Calculated properties

DD-PBE0 on HSE06 geometries run on α-quartz SiO2 (P3221), vacancy of Si next to interstitial H, charge -2, spin 1/2, about C1 symmetry, nucleus: O with 2 Si at 1.58 to 1.87 Å, 2.3 Å from the atom with the most spin finished: isotropic hyperfine parameter a for ¹⁷O = -60.7 MHz, axial component of the ¹⁷O hyperfine tensor, (A∥ − A_iso)/2 = -9.93 MHz, ¹⁷O quadrupolar coupling constant CQ = -5.88 MHz, integrated spin magnetization in the atom's Voronoi volume = 0.056 electrons
r2SCAN+rVV10 run on bare Rh(111) surface, surface Rh atom (bonded to 9 Rh, and to Ge and Cl of the adsorbate; 0.1 Å above the adsorbate-free surface's top heavy atom; one of 2 alike) beside reacted GeCl4 (split into Ge (on Rh) and 4 × Cl (on Rh)), at a coverage of 1.01/nm² (remark: other products may be lower) finished: shortest Rh–Rh bond = 2.68 Å, Rh-Rh bond length (max) = 2.77 Å, interatomic distance of the Rh-Ge bond (substrate to adsorbate) = 2.46 Å, interatomic distance of the Rh-Cl bond (substrate to adsorbate) = 2.49 Å
hybrid DFT (HSE06) run on zinc blende InAs, vanadium-for-indium substitution (remark: this method missed its lab check) finished: sole stable charge state = 0.00 e
hybrid DFT (HSE06) run on charge-compensated Gd/Ga co-doped polar orthorhombic ZrO2 (Pca2_1) with Gd on 6.25% and Ga on 6.25% of cation sites and vacancies on 3.12% of O sites, zero stress, single Zr28Gd2Ga2O62 SQS, single domain, axis 1 ∥ long axis, axis 3 ∥ P (fluorite reference) (remark: not checked against measurements; uncertain, as one strain is very soft) finished: d31 = 78.1 pm/V, d32 = -52.9 pm/V, d15 = -4.2 pm/V, d24 = 14.0 pm/V
r2SCAN+rVV10 run on Si(100) 2×1 with both atoms of every dimer bearing one H, etch step (*O)2(*SiH)SiH + HCl(g) → (*O)2SiHCl + *SiH2 (HCl breaking the Si-Si dimer bond; O inserted in two of its back bonds), surface area of 1.18 nm² per cell (remark: this method missed its lab check on barriers) finished: barrier height measured from the adsorbed state = 1.15 eV, TS energy relative to separated reactants = 1.03 eV, Eb,rev = 2.54 eV, overall activation energy, taken as the largest climb from any state to a later one = 1.15 eV
LAK on r2SCAN geometries run on amorphous Ga-Zn oxide (Ga:Zn = 1:5), Zn atom (bonded to 4 O; 2.12 Å from the defect) at an O vacancy (charge +2; the missing O was bonded to 1 Ga and 3 Zn; nearest metals Zn at 2.1 Å, Zn at 2.2 Å, Zn at 2.3 Å, Ga at 2.4 Å and Zn at 3.5 Å) (remark: such values missed their lab check; a learned potential made the glass; includes a lasting rearrangement of the glass) finished: ⁶⁷Zn C_Q = 35.7 MHz
RPBE//rev-vdW-DF2 run on the reaction AlCl* + H* → Al* + HCl* on Al-terminated Al3Ti(110) (remark: this method puts whole depositions too far uphill) finished: ΔE of reaction with adsorbates at infinite separation = 1.42 eV
HSE06 on r2SCAN geometries run on amorphous InGaZnO4 of low density (5.53 g/cm³), O atom (bonded to 1 In and 2 Ga at 1.83 to 2.22 Å), defect-free, quenched sample 3 (remark: such values missed their lab check; a learned potential made the glass) finished: ¹⁷O quadrupole coupling C_Q (eQV_zz/h) = 4.89 MHz
DFT (r2SCAN) run on amorphous In-Ga-Zn-O (In:Ga:Zn = 2:1:1), O atom (bonded to 3 In and 1 Ga; 3.43 Å from the defect) at interstitial H (charge +1; as a hydroxyl; nearest metals In at 2.5 Å, Ga at 2.7 Å, In at 2.7 Å, In at 2.8 Å and In at 3.1 Å) (remark: such values missed their lab check; a learned potential made the glass) finished: ¹⁷O quadrupole coupling C_Q (eQV_zz/h) = -2.63 MHz, ηQ = 0.82
r2SCAN+rVV10//rev-vdW-DF2 run on reaction Al(acac)(CH3)2* → Al(acac)(CH3)* + CH3* on Al-terminated θ-CuAl2(001), acac: acetylacetonate (remark: the same calculation in rev-vdW-DF2 missed its lab check) finished: barrier height from the adsorbed reactant to the transition state = 0.26 eV, TS energy vs. gas-phase reactant = -1.73 eV
transition-state theory on r2SCAN+rVV10 run on amorphous Si3N4 surface with 4.3 NH2 nm⁻² and 4.3 NH nm⁻², reaction N-H* + MoCl5 → N-MoCl4* + HCl at a full inhibitor layer of octylphosphonic acid (bound by OctPO3H2 + NH2* → PC8H18O3* + NH3; 4.3 per nm²), 1.16 nm² surface unit cell, gas-phase pressure of 10 Pa (remark: not checked against measurements; from a constrained structure, not a true saddle; its edge-sharing tetrahedra may be unusually reactive; one patch of a glass that a learned potential made; other bonds change too; the final products' energy is unknown; the slab has a lower form; with estimated vibrations) finished: log10 of the net rate per site in s⁻¹ at 250 °C, ignoring competing reactions = -42.1, log10 of the net rate per site in s⁻¹ at 400 °C, ignoring competing reactions = -33.2, log10 of the net rate per site in s⁻¹ at 550 °C, ignoring competing reactions = -27.5
DLPNO-CCSD(T)/CBS//B3LYP-D4 plus ωB97M-V/SMD solvation run on aqueous-phase reaction between H3PO4 and SiH2(OH)(OSiH3) forming P(O)(OH)2(OSiH2OH) and SiH3(OH), 1 M undissociated species in pure water, implicit solvent only (remark: checked against only a few measurements) finished: ΔG at 25 °C = 10.7 kJ mol⁻¹
ωB97M-V/C-PCM//B3LYP-D4 run on the aqueous cleavage of the Si-O bond of Si(OSiH3)2F-OSiH3 (a cluster model of SiO2) by water (helped by F⁻), 3 further explicit waters, etchant at 1 mol/L, associative path (remark: this method missed its lab check) finished: Gibbs free energy barrier at 25 °C (largest rise from the reactants or any preceding minimum) = 48.4 kJ mol⁻¹, log10(k_Eyring/s⁻¹) per bond at 25 °C with 1 mol/L etchant = 4.3
ωB97M-V//ωB97X-D3(BJ) run on gaseous Ir(SiH3)(CO)2⁺, cation of: dicarbonyl(silyl)iridium finished: ground-state spin multiplicity (2S + 1) = 2
ωB97X-D3(BJ) run on gas-phase ligand exchange Pt(MeCp)(CH3)3 + AlCl3 → Pt(MeCp)(CH3)2Cl + Al(CH3)Cl2 finished: entropy of the singlet transition state relative to the separated reactants at 298 K and 1 bar = -197.1 J/(mol K), zero-point energy of the singlet transition state relative to the separated reactants = 2.0 kJ mol⁻¹
DFT (LDA) run on (Sc, F) co-substituted perovskite CaTiO3 (1 Sc on Ti sites and 1 F on O sites per 8 formula units), stress-free P1 structure, lowest-energy arrangement identified (remark: not checked against measurements) finished: calculated energy gap = 2.4 eV